When Ti3BiTe in P4/nmm (wavelength: 633, thickness: 10) is calculated with r2SCAN, for the best-conducting or the mean polarisation (remark: above a zero of ε1 at 0.24 eV that is too damped to count), the lowest plasmon energy for the most conductive or the average polarisation is 17.00 eV.
We ran PBEsol, for the best-conducting or the mean polarisation on HfCrSi in Pnma (wavelength: 555, thickness: 200) (remark: above a zero of ε1 at 0.92 eV that is too damped to count) and found that its lowest plasmon energy for the most conductive or the average polarisation is 19.02 eV.
We ran r2SCAN, for the best-conducting or the mean polarisation on Fe6Ga in No. 166 (remark: above a zero of ε1 at 3.02 eV that is too damped to count) and found that its lowest plasmon energy for the most conductive or the average polarisation is 16.36 eV.
When Zr3O in No. 167 (wavelength: 555, thickness: 200) is calculated with PBEsol, for the best-conducting or the mean polarisation (remark: above a zero of ε1 at 0.29 eV that is too damped to count), the lowest plasmon energy for the most conductive or the average polarisation is 14.79 eV.
When CdSnSe in Cmme is calculated with r2SCAN+rVV10, for the best-conducting or the mean polarisation (remark: above a zero of ε1 at 0.68 eV that is too damped to count), the lowest plasmon energy for the most conductive or the average polarisation is 13.76 eV.
When Mg3Pd4Bi in R-3m is calculated with r2SCAN, for the best-conducting or the mean polarisation (remark: above a zero of ε1 at 8.76 eV that is too damped to count), the lowest plasmon energy for the most conductive or the average polarisation is 11.37 eV.
We ran r2SCAN, for the best-conducting or the mean polarisation on Y6SbP4 in No. 63 (remark: above a zero of ε1 at 0.99 eV that is too damped to count) and found that its lowest plasmon energy for the most conductive or the average polarisation is 15.93 eV.
We ran r2SCAN, for the best-conducting or the mean polarisation on Sc7Ni2Te2 in No. 44 (remark: above a zero of ε1 at 0.91 eV that is too damped to count) and found that its lowest plasmon energy for the most conductive or the average polarisation is 14.82 eV.
When tetradymite-type Hf2PTe2 is calculated with r2SCAN+rVV10, for the best-conducting or the mean polarisation (remark: above a zero of ε1 at 1.51 eV that is too damped to count), the lowest plasmon energy for the most conductive or the average polarisation is 18.58 eV.
We ran PBEsol, for the best-conducting or the mean polarisation on La2YIr in No. 62 (wavelength: 633, thickness: 10) and found that its lowest plasmon energy for the most conductive or the average polarisation is 11.10 eV.
When μ-Nb6Fe7 is calculated with r2SCAN, for the best-conducting or the mean polarisation (remark: above a zero of ε1 at 1.08 eV that is too damped to count), the lowest plasmon energy for the most conductive or the average polarisation is 9.86 eV.
When YGe3 in Cmcm is calculated with r2SCAN, for the best-conducting or the mean polarisation, the lowest plasmon energy for the most conductive or the average polarisation is 16.13 eV.